DFT results

gaseous Re(SiClF2)Cl4 | ωB97X-D3(BJ) | dipole moment: 1.34 D
HfZrO<sub>4</sub> (space group Pc, monoclinic), defect pair of a N-for-O substitution and an Al-for-Hf substitution, polar orthorhombic phase, Hf and Zr in alternate (001) planes, charge -1, spin 1/2, on the O site with 2 Hf and 1 Zr at a mean 2.11 Å, about C1 symmetry, nucleus: O with 1 Al at 1.99 Å, 1 Hf at 2.01 Å and 1 Zr at 2.14 Å, 2.64 Å from the atom with the most spin | DD-PBE0 on HSE06 geometries (remark: this charge is never the stable one; the sign means little, as η is near 1) | quadrupole coupling eQVzz/h of ¹⁷O: -1.56 MHz
Pd_5 cluster on the clean wurtzite ZnO(10-10) surface, most favorable adsorption geometry found, cluster unreacted with the surface | r²SCAN+rVV10 (remark: this method missed its lab check; this method wrongly makes the bulk metal magnetic) | energy per atom relative to the bulk metal: 1.32 eV
AlN(000-1) under H coverage, reaction GeH4(g) + H* → GeH3* + H2(g) (exchange with a surface group; the molecule's Ge atom gives one of its own H atoms to the leaving group, and takes the surface's) at a surface N atom, three-quarter H coverage of the outermost atoms, 1.00 nm² cell | rev-vdW-DF2//r²SCAN+rVV10 (remark: not checked against measurements; a lower path may exist) | activation barrier (from an intermediate): 2.87 eV | transition-state energy (relative to the separated reactants): 2.21 eV | reverse barrier (from the adsorbed products): 2.30 eV
niobium at the coincidence-lattice interface of rhodium (111) with the tantalum-terminated (0001) face of WC-type TaN, solute coverage 1 atom per 1.00 nm², 16:13 coincidence cell, 13.9° rotation, TaN strained 1.5% and 1.5% | RPBE (remark: the same calculation in r2SCAN missed its lab check; an idealized interface, with no sites tried inside the TaN; the conductor would break within itself first) | Rice-Wang change in the work of separation per solute atom (negative if embrittling) (solute on the TaN fracture surface): 2.34 eV
amorphous 3:1:1 indium-gallium-zinc oxide, O atom (neighbours In at 2.03 Å (which has 5 O), In at 2.04 Å (5 O), In at 2.16 Å (6 O); 3.88 Å from the defect) at an O vacancy (charge 0; the missing O was bonded to 1 In and 2 Ga; nearest metals In at 1.4 Å, Ga at 1.8 Å, Ga at 2.3 Å, In at 3.5 Å and In at 3.5 Å) | LAK with a full core hole on r²SCAN geometries (remark: such values missed their lab check; a learned potential made the glass; it may ionize in a larger cell) | shift of the onset of the O K-edge absorption (relative to the same atom without the defect): -0.44 eV | shift of the centroid of the O K-edge absorption (relative to the same atom without the defect): 0.25 eV
manganese substituted for silicon at the (131) twin boundary in C54-structured TiSi<sub>2</sub>, area per solute 0.73 nm², axis convention a < b < c | r2SCAN (remark: not checked against measurements) | segregation energy from a substitutional site in bulk TiSi2 (negative if bound) (most stable site): -0.79 eV
layer of atomic O on the ferromagnetic Co(0001) surface, O coverage of 4.2 atoms/nm² | r²SCAN+rVV10 on rescaled rev-vdW-DF2 geometries (remark: the same calculation in rev-vdW-DF2 missed its lab check on pure metals) | mean adsorption energy per O atom (O taken from gaseous H2O minus H2, negative if exothermic): -0.36 eV
reaction CuH* + H* → Cu* + H2* on Al/Cu-terminated θ-CuAl2(101) | RPBE//rev-vdW-DF2 (remark: the saddle is only one stage's, and another may be higher; DFT didn't follow the whole path) | activation barrier from the separately adsorbed reactants: 1.05 eV
WSe<sub>2</sub> multilayer consisting of 3 layers in AbA-CaC-AcA registry, anion positions in capital letters, lowest atomic plane first | rev-vdW-DF2 (remark: not checked against measurements; sensitive to the choice of valence shells) | interlayer binding energy (per interface): 22.71 meV/Å²
Si(100)-(2×1):H (one H per dimer atom), reaction Si-H* + SiH3Me → Si-SiH2Me* + H2 (ligand exchange on a hydrogen-ended surface), cell area 1.18 nm² | rev-vdW-DF2//r²SCAN+rVV10 (remark: not checked against measurements; a state may be no true minimum) | reaction energy (from the separated reactants to the adsorbed products, before desorption): -0.33 eV | desorption energy of the gaseous product: 0.05 eV
amorphous 1:1:2 indium-gallium-zinc oxide, O atom (bonded to 1 In, 1 Ga and 1 Zn; 1.99 Å from the defect) at interstitial H (charge -1; as a hydroxyl; nearest metals Zn at 2.4 Å, Zn at 2.4 Å, Zn at 2.5 Å, Zn at 2.8 Å and In at 2.9 Å) | LAK on r²SCAN geometries (remark: such values missed their lab check; a learned potential made the glass; it may ionize in a larger cell; metals trap two of the electrons, and in HSE06 such forms are almost never as stable as charge +1; includes a lasting rearrangement of the glass) | quadrupole coupling C_Q of ¹⁷O: 4.30 MHz
a 4-atom Nb cluster on TiN(111), with a full layer of NH in the places of the next N, lowest form found, unreacted with the surface | r²SCAN+rVV10 (remark: this method missed its lab check; a much lower form may have been missed; a larger cell may hold a lower, longer shape; rests on an intact structure that is metastable against reacting with the surface; an idealized termination) | binding energy per atom against isolated adatoms (positive if bound): 0.49 eV | energy to detach one atom as an isolated adatom: 0.77 eV | energy per atom relative to the bulk metal: 1.87 eV | binding energy per atom against free atoms (positive if bound): 4.89 eV | energy to split into adsorbed clusters of 2 and 2 atoms: 0.90 eV
amorphous In-Ga-O with In:Ga = 1:1, In atom (bonded to 5 O; 2.06 Å from the defect) at an O vacancy (charge +2; the missing O was bonded to 1 In and 2 Ga; nearest metals Ga at 1.7 Å, Ga at 1.8 Å, In at 2.1 Å, Ga at 2.9 Å and Ga at 3.2 Å) | r2SCAN (remark: not checked against measurements; a learned potential made the glass; includes a lasting rearrangement of the glass; without the cell's charged background, about 0.2 eV higher per unit of positive charge; with the core hole its sign may differ) | initial-state In 1s binding-energy shift (relative to its element's mean in the defect-free film): -0.01 eV | initial-state In 1s binding-energy shift (relative to the same atom without the defect): 0.18 eV
interstitial hydrogen near the interface between Si<sub>2</sub>N<sub>2</sub>O and Si(001), 2.7 Å into Si from interface 1, 1 N bond(s) at q = +1, 1 Si bond(s) at q = -1 | TASK (remark: one site in one model; a metastable level in HSE06; its depth differs with its charge; the same calculation in HSE06 missed its lab check) | transition level above valence band of Si (+1/0): 0.94 eV
the gas-phase abstraction Pt(CH3)2(cod) + O → Pt(cyclo[CH2CH2CHCHCH2CHCHCH])(CH3)2 + OH, cod: 1,5-cyclooctadiene | transition-state theory with Eckart tunneling on ωB97M-V//ωB97X-D3(BJ) (remark: not checked against measurements; overstated, as the saddle lies below the reactants) | log10 of the rate constant in cm³ molecule⁻¹ s⁻¹ (100 °C, high-pressure limit): -9.4 | log10 of the rate constant in cm³ molecule⁻¹ s⁻¹ (200 °C, high-pressure limit): -9.6 | log10 of the rate constant in cm³ molecule⁻¹ s⁻¹ (300 °C, high-pressure limit): -9.9 | log10 of the rate constant in cm³ molecule⁻¹ s⁻¹ (400 °C, high-pressure limit): -10.2
antipolar orthorhombic (Pbca) ZrO<sub>2</sub> co-doped with 6.25 cat.% La and 3.12 cat.% Mo, zero stress, one Zr<sub>29</sub>La<sub>2</sub>MoO<sub>64</sub> special quasirandom structure (SQS) | r²SCAN+rVV10 | effective coordination number of O: 3.3 | mean bond length of O: 2.144 Å
bare rhodium (111) substrate, band of the up-and-down vibration of H bonded to three Rh (mixed with the in-plane vibration of H bonded to three Rh; 3 modes per cell) at the reacting site before the step SiH3* → SiH2* + H* (earlier: SiH4 dissociates at its bond to H), 1.0 nm² surface cell | rev-vdW-DF2 (remark: not checked against measurements; two H had left the Si atom beforehand, which the equation doesn't show) | infrared intensity (per cell, field normal to the surface): 0.0 km/mol
the gas-phase protolysis BBr3 + (CH3)3CNH2 → BBr2NHC(CH3)3 + HBr | PW6B95-D3(BJ)//ωB97X-D3(BJ) | reaction enthalpy at 298 K: -69.5 kJ/mol
H absorbed interstitially just beneath the TiSi(210) surface with Si/Ti termination, axes b < c < a, 1.0 H atoms/nm², most stable site up to 2.15 Å deep | rev-vdW-DF2 | largest displacement of a host atom: 0.08 Å | strain energy of the host lattice: 0.06 eV
cubic In<sub>2</sub>O<sub>3</sub> (Ia-3) doped with 1.9×10²¹ cm⁻³ Pb (6.25% of the In sites), charge-neutral periodic doping, site bonded to 6 oxygen atoms, cell fixed to the undoped r2SCAN lattice, dopant site symmetry 2, no spin-orbit interaction | HSE06 on r²SCAN geometries (remark: not checked against measurements; another form is close in energy, and other methods may prefer it; its carriers are neither clearly free nor bound) | calculated mean energy of the majority-spin Pb s level in the gap (above the valence band edge): 2.58 eV | calculated bottom of the majority-spin Pb s level in the gap (above the valence band edge): 2.50 eV | calculated top of the majority-spin Pb s level in the gap (above the valence band edge): 2.76 eV | filling of the majority-spin Pb s level in the gap: 100 % | share on Pb of the majority-spin Pb s level in the gap: 35 %
gas-phase ligand exchange BHBr<sub>2</sub> + BH<sub>3</sub> → BH<sub>2</sub>Br + BH<sub>2</sub>Br | ωB97X-D3(BJ) | reaction entropy at 298 K and 1 bar: 12.4 J/(mol K) | zero-point contribution to the reaction enthalpy: 3.2 kJ/mol
amorphous HfO<sub>2</sub> surface at a coverage of 6.7 OH per nm², Cl atom (bonded to Si; accepting an H bond from O; one of 2 alike) of intact adsorbed Si2Cl6, coverage = 0.84/nm2 | r²SCAN ΔSCF on r²SCAN+rVV10 geometries (remark: its lab check passed, but had no case like this; one small patch, and a learned potential made the glass; at best metastable, as a reacted form is lower) | core-level Cl 2p3/2 binding energy (from the vacuum level of the adsorbate-free surface, calibrated to one measured line): 202.67 eV
C<sub>2</sub>H<sub>5</sub> on ruthenium(0001) with a Me-amd precoverage of 3.1 per nm², 1.59 nm² cell, Me-amd: N,N'-dimethylacetamidinate | optB88-vdW//rev-vdW-DF2 (remark: the same calculation in rev-vdW-DF2 missed its lab check on clean surfaces; the clean surface's cell may differ in width) | change in adsorption energy from the clean surface (positive if weaker): 0.53 eV
nitrogen on the oxygen site near the interface of a-HfO<sub>2</sub> on a-InGaZn<sub>4</sub>O<sub>7</sub>, at a depth of 2.8 Å in amorphous HfO<sub>2</sub> from interface 2, with 3 Hf and 1 Zn nearest neighbors | TASK (remark: one site in one model; a metastable level in HSE06; not converged with the cell's size; the same calculation in HSE06 missed its lab check) | transition level above valence band of amorphous InGaZn4O7 (0/-1): 0.76 eV
chlorine-passivated (2×1) reconstruction of the germanium (001) surface, outside the reaction site, reaction SiH3CH3(g) → SiH3* + CH3* (dissociative adsorption) at the two atoms of one dimer (bare Ge and bare Ge), 2.56 nm² supercell | HSE06-D3(BJ)//r²SCAN+rVV10 (remark: r2SCAN+rVV10 missed its lab check on barriers; a higher saddle may lie on the way) | activation barrier (from the adsorbed state): 1.68 eV | transition-state energy (relative to the separated reactants): 0.64 eV | reverse barrier: 2.56 eV
OH-terminated α-cristobalite SiO<sub>2</sub>(101) with 4.9 single Si-OH groups per nm², band of the O-H stretch of weakly hydrogen-bonded OH bonded to Si (4 modes per cell) at the reacting site before the step O-MoOCl3* + H → O-MoOCl2* + HCl (earlier: MoOCl4 binds at O-H and loses Cl as HCl), 1.6 nm² surface cell | rev-vdW-DF2 | mean length of the stretching bonds: 0.975 Å
Al(N(CH<sub>3</sub>)<sub>2</sub>)I2 adsorbed on Al-terminated D0₂₃-ZrAl<sub>3</sub>(110) | detailed balance with unit sticking on rev-vdW-DF2 (remark: this method missed its lab check on binding energies; some starts fell apart, so it may be short-lived) | log10 of the desorption rate constant in s⁻¹ (200 °C): -10.8 | log10 of the desorption rate constant in s⁻¹ (300 °C): -5.7 | log10 of the desorption rate constant in s⁻¹ (400 °C): -2.2
dissociation of adsorbed CH<sub>3</sub>C(CH<sub>3</sub>)NH into adsorbed CH<sub>3</sub>C(CH<sub>2</sub>)NH and H on the Hf/N-terminated HfN(100) surface | rev-vdW-DF2 (remark: the barrier may be far too high, as the path may not begin at the reactant's lowest pose) | C-H distance in the transition state (breaking bond): 1.59 Å | magnitude of the transition state's imaginary frequency (rigid slab): 974 cm-1 | net Bader charge on the adsorbate in the transition state: -0.84 e | zero-point correction to the forward barrier: -0.12 eV
beta-Si<sub>3</sub>N<sub>4</sub>, defect pair of an O interstitial defect and a Hf-for-Si substitution, charge -1, spin 1/2, about C1 symmetry, nucleus: N with 3 Si at 1.71 to 1.72 Å, 4.31 Å from the atom with the most spin | HSE06 (remark: this charge is never the stable one) | principal ¹⁴N hyperfine value (smallest in size): 1.11 MHz | principal ¹⁴N hyperfine value (middle in size): 1.16 MHz | principal ¹⁴N hyperfine value (largest in size): 4.05 MHz | core-polarization part of the isotropic ¹⁴N hyperfine coupling: -0.77 MHz
amorphous In-Zn-O with In:Zn = 2:1, Zn atom (neighbours O at 1.92, 1.94, 1.96 and 2.09 Å; nearest metal Zn at 2.97 Å; 2.47 Å from the defect) at interstitial H (charge +1; as a hydroxyl; nearest metals Zn at 2.4 Å, Zn at 2.5 Å, Zn at 2.5 Å, In at 2.8 Å and Zn at 2.9 Å) | LAK on r²SCAN geometries (remark: such values missed their lab check; a learned potential made the glass) | quadrupole coupling C_Q of ⁶⁷Zn: 22.9 MHz | field-gradient asymmetry η: 0.40
amorphous SiO<sub>2</sub> with an orthorhombic Hf<sub>0.5</sub>Zr<sub>0.5</sub>O<sub>2</sub>(100) overlayer, Zr atom (bonded to 1 H at 2.04 Å and 6 O at 2.05 to 2.28 Å; bonded to the added H; 1.4 Å into the orthorhombic Hf0.5Zr0.5O2 from the interface) at an O vacancy with added 2 H (charge 0; 0.3 Å into the amorphous SiO2 from the interface) in a stack | HSE06 (remark: one small model of the interface; the alloy is an ordered stand-in; atoms move off their sites) | intrinsic-atomic-orbital (IAO) charge of Zr (ground state): 1.61 e